Crystal & Space group & Theory & Remark & Result \\
\hline
trigonal CaN$_{3}$Sr$_{7}$ & No. 156 & r²SCAN+rVV10 & - & plasma energy ħω_p 1.51 eV; root-mean-square Fermi velocity 3.22 ×10⁵ m/s; ρλ 72.8 ×10⁻¹⁶ Ω m²; smallest intraband plasma frequency 1.22 eV; ω$_{p}$,max 1.64 eV; ρλ product along the best axis 62.8 ×10⁻¹⁶ Ω m² \\
CuKRb$_2$F$_6$ & I4/m & r2SCAN & - & shortest Cu–F bond length 1.89 angstrom; shortest K–F bond length 2.50 angstrom; shortest Rb–F bond length 2.98 angstrom \\
HfZr2Ni3PdAs4 & Pm & r2SCAN & - & volume per atom 16.7 Å^3/atom \\
tetragonal BiLa$_{8}$Sn$_{5}$ & No. 82 & r2SCAN & metallic, and in good metals electrons carry most of the heat & ratio of bulk to shear moduli (K/G) 1.85; v$_{l}$ 3.58 km/s; transverse sound velocity 2.01 km/s; average sound velocity 2.23 km/s; θ$_{D}$ 205 K; minimum lattice contribution to the thermal conductivity 0.40 W/(m·K) \\
hexagonal CrN (chromium nitride) & No. 194 & r2SCAN & - & worst-axis resistivity scaling figure of merit ρ$_{0}$ × λ 256 ×10⁻¹⁶ Ω m² \\
rhombohedral Po$_{2}$RbY & No. 166 & r²SCAN+rVV10 & - & splitting of the top two valence bands 0.00 eV \\
triclinic C$_{6}$H$_{24}$Ba$_{2}$N$_{2}$NiO$_{24}$ & No. 2 & r²SCAN+U+rVV10 & - & Bader volume averaged over Ba sites 23.3 Å^3; Bader volume averaged over Ni sites 8.7 Å^3; Bader volume averaged over C sites 6.3 Å^3; Bader volume averaged over O sites 16.0 Å^3; Bader volume averaged over N sites 6.0 Å^3; Bader volume averaged over H sites 2.5 Å^3 \\
monoclinic Cl$_{6}$MnRa$_{2}$ & No. 14 & r²SCAN+U+rVV10 & - & shortest Mn–Cl bond length 2.51 angstrom; shortest Ra–Cl bond length 3.18 angstrom \\
SnN7H16Se3 & P-1 & r²SCAN+rVV10 & - & 5s orbital population per Sn atom (occupied states) 1.3; centroid of the occupied Sn 5s PDOS (E$_{VBM}$ = 0) -7.53 eV; 5p orbital population per Sn atom (occupied states) 1.9; centroid of the occupied Sn 5p PDOS (E$_{VBM}$ = 0) -3.62 eV; 2p orbital population per N atom (occupied states) 3.8; centroid of the occupied N 2p PDOS (E$_{VBM}$ = 0) -6.32 eV \\
YPd2Sb & Fm-3m & r2SCAN & - & reflectance at 450 nm 35 %; reflectance at 550 nm 58 %; reflectance at 633 nm 62 %; reflectance at 650 nm 60 % \\
Hf3Rh4Si4 & Immm & r2SCAN & - & principal EFG component V$_{zz}$ at the Rh site -5.06 ×10²¹ V/m²; EFG asymmetry parameter η at the Rh site 0.48 \\
orthorhombic C$_{10}$H$_{8}$Br$_{2}$CdN$_{2}$ & No. 50 & r²SCAN+rVV10 & - & shortest H–C bond length 1.08 angstrom; shortest N–C bond length 1.34 angstrom; distance between nearest carbon atoms 1.38 angstrom; shortest N–Cd bond length 2.35 angstrom; shortest H–Br bond length 2.74 angstrom \\
trigonal Cl$_{6}$CsLiU & No. 149 & r²SCAN+U & - & energy above the convex hull 18 meV/atom; crystal density 3.13 g/cc \\
triclinic CoLa$_{2}$O$_{8}$Ru & No. 2 & r²SCAN+U & - & largest spin magnetic moment in an atom-centered sphere 1.73 μ_B \\
trigonal Au$_{4}$La$_{2}$MgSn & No. 164 & r2SCAN & - & interband part of Im ε(ω) at a photon energy of 0.5 eV 68; interband part of Im ε(ω) at a photon energy of 0.75 eV 48; interband part of Im ε(ω) at a photon energy of 1 eV 30; interband part of Im ε(ω) at a photon energy of 1.25 eV 21; interband part of Im ε(ω) at a photon energy of 1.5 eV 16; interband part of Im ε(ω) at a photon energy of 2 eV 15 \\
tetragonal BiOSc$_{2}$ & No. 129 & r2SCAN & - & interband part of Im ε(ω) at a photon energy of 0.5 eV 17; interband part of Im ε(ω) at a photon energy of 0.75 eV 15; interband part of Im ε(ω) at a photon energy of 1 eV 14; interband part of Im ε(ω) at a photon energy of 1.25 eV 12; interband part of Im ε(ω) at a photon energy of 1.5 eV 12; interband part of Im ε(ω) at a photon energy of 2 eV 9.6 \\